DFT results

1. rutile germanium oxide [P4_2/mnm, No. 136], N_O-N_O complex, charge 0, spin 1, about C2h symmetry, nucleus: O with 3 Ge at 1.88 to 1.92 Å, 2.69 Å from the atom with the most spin, mean of 4 alike: HSE p contribution to the site's PAW-sphere spin magnetisation 0.014 electrons
2. corundum (aluminium oxide), Ge_Al-Zr_Al complex, charge +1, spin 1/2, about C3 symmetry, nucleus: O with 1 Ge at 1.82 Å and 3 Al at 1.88 to 2.06 Å, 1.82 Å from the atom with the most spin, mean of 3 alike: HSE (remark: this charge is never the stable one) p contribution to the site's PAW-sphere spin magnetisation 0.041 electrons
3. wurtzite AlN [P63mc], Hf on Al's site next to Mg on Al's site, charge +1, spin 1/2, about Cs symmetry, nucleus: N with 4 Al at 1.89 to 1.90 Å, 2.89 Å from the atom with the most spin: HSE p contribution to the site's PAW-sphere spin magnetisation 0.046 electrons
4. hexagonal La2O3 [P-3m1], Sr on La's site next to Y on La's site, charge 0, spin 1/2, about C1 symmetry, nucleus: O with 1 Y at 2.42 Å, 1 O at 2.49 Å, 3 La at 2.66 to 2.93 Å and 1 Sr at 2.72 Å, with the most spin: HSE (remark: a lower, rearranged state exists) p contribution to the site's PAW-sphere spin magnetisation 0.494 electrons
5. monoclinic hafnium dioxide [P2_1/c, No. 14], C_O-Si_Hf complex, charge -1, spin 1/2, on the O site with 4 Hf at a mean 2.20 Å, about C1 symmetry, nucleus: O with 3 Hf at 2.03 to 2.14 Å, 3.06 Å from the atom with the most spin: HSE (remark: this charge is never the stable one) p contribution to the site's PAW-sphere spin magnetisation 0.017 electrons
6. bixbyite In2O3 [Ia-3], N on O's site next to N on O's site, charge +2, spin 1, about C2 symmetry, nucleus: O with 4 In at 2.13 to 2.25 Å, 3.5 Å from the atom with the most spin, mean of 2 alike: HSE p contribution to the site's PAW-sphere spin magnetisation 0.008 electrons
7. rutile SnO2 [P42/mnm], Co on Sn's site, charge +1, spin 1, about C2v symmetry, nucleus: O with 1 Co at 1.91 Å and 2 Sn at 2.09 to 2.11 Å, 1.91 Å from the atom with the most spin, mean of 4 alike: HSE (remark: the ground state is unsure) p contribution to the site's PAW-sphere spin magnetisation 0.023 electrons
8. HfZrO4 (hafnium zirconate) [Pc, No. 7], Pt_Hf, polar orthorhombic phase, Hf and Zr in alternate (001) planes, charge -1, spin 1/2, about C1 symmetry, nucleus: O with 1 Pt at 2.07 Å, 2 Zr at 2.18 to 2.27 Å and 1 Hf at 2.26 Å, 2.07 Å from the atom with the most spin: HSE p contribution to the site's PAW-sphere spin magnetisation 0.008 electrons
9. beta-Si3N4 [P63/m], Si on N's site next to Ti on Si's site, charge 0, spin 1/2, on the N site with 3 Si at a mean 1.73 Å, about Cs symmetry, nucleus: N with 3 Si at 1.75 to 1.85 Å and 1 Ti at 2.35 Å, 2.35 Å from the atom with the most spin: HSE p contribution to the site's PAW-sphere spin magnetisation -0.006 electrons
10. monoclinic zirconium oxide, Os_Zr, charge -1, spin 1/2, about C1 symmetry, nucleus: O with 3 Zr at 2.09 to 2.15 Å, 2.74 Å from the atom with the most spin: HSE p contribution to the site's PAW-sphere spin magnetisation 0.028 electrons
11. wurtzite GaN [P63mc], Sc on Ga's site next to a vacancy of N, charge -1, spin 1, about Cs symmetry, nucleus: N with 4 Ga at 1.94 to 1.99 Å, 4.33 Å from the atom with the most spin, mean of 2 alike: HSE (remark: the ground state is unsure) p contribution to the site's PAW-sphere spin magnetisation 0.021 electrons
12. cubic Y2O3 [Ia-3], Ge on Y's site next to interstitial O, charge 0, spin 1/2, on the Y site with 6 O at a mean 2.28 Å, about C1 symmetry, nucleus: O with 3 Y at 2.17 to 2.44 Å and 1 O at 2.19 Å, part of the defect and with the most spin: HSE (remark: this charge is never the stable one) p contribution to the site's PAW-sphere spin magnetisation 0.646 electrons
13. MgO (magnesium monoxide), N_O-V_O complex, charge 0, spin 1/2, about C2v symmetry, nucleus: N with 6 Mg at 2.04 to 2.09 Å, part of the defect, 4.74 Å from the atom with the most spin: HSE p contribution to the site's PAW-sphere spin magnetisation 0.037 electrons
14. β-gallia [C2/m, No. 12], Ca_Ga-N_O complex, charge +3, spin 1/2, on the O site with 3 Ga at a mean 1.91 Å and the Ga site with 6 O at a mean 2.00 Å, about C1 symmetry, nucleus: N with 2 O at 1.33 to 1.36 Å and 1 Ga at 2.24 Å, part of the defect and with the most spin: HSE p contribution to the site's PAW-sphere spin magnetisation 0.461 electrons
15. BN [F-43m], Co on B's site, charge +1, spin 1/2, about Cs symmetry, nucleus: N with 4 B at 1.54 to 1.57 Å, 3.97 Å from the atom with the most spin: HSE p contribution to the site's PAW-sphere spin magnetisation 0.010 electrons
16. anatase titanium(IV) oxide [I4_1/amd, No. 141], N_O-Y_Ti complex, charge +1, spin 1/2, about Cs symmetry, nucleus: O with 1 N at 1.34 Å and 3 Ti at 2.03 to 2.66 Å, 1.34 Å from the atom with the most spin: HSE p contribution to the site's PAW-sphere spin magnetisation 0.240 electrons
17. quartz (silicon(IV) oxide) [P3_221, No. 154], S_O-O_i complex, charge +1, spin 1/2, about C1 symmetry, nucleus: O with 1 S at 1.57 Å and 1 Si at 1.69 Å, 1.57 Å from the atom with the most spin: HSE p contribution to the site's PAW-sphere spin magnetisation 0.181 electrons
18. zircon-type hafnium(IV) silicate, Sn_Hf, charge -1, spin 1/2, about D2d symmetry, nucleus: O with 1 Si at 1.62 Å and 2 Hf at 2.08 to 2.32 Å, 4.59 Å from the atom with the most spin, mean of 4 alike: HSE (remark: this charge is never the stable one) p contribution to the site's PAW-sphere spin magnetisation 0.006 electrons
19. wurtzite ZnO [P63mc], Li on Zn's site next to S on O's site, charge 0, spin 1/2, about Cs symmetry, nucleus: O with 4 Zn at 1.95 to 1.99 Å, 3.29 Å from the atom with the most spin, mean of 2 alike: HSE (remark: this charge is never the stable one) p contribution to the site's PAW-sphere spin magnetisation 0.021 electrons
20. InGaZnO4 [P2/m], Mn on Ga's site, Ga and Zn ordered in rows, charge -1, spin 5/2, about Cs symmetry, nucleus: O with 1 Mn at 2.08 Å and 3 In at 2.15 to 2.18 Å, 2.08 Å from the atom with the most spin: HSE p contribution to the site's PAW-sphere spin magnetisation 0.021 electrons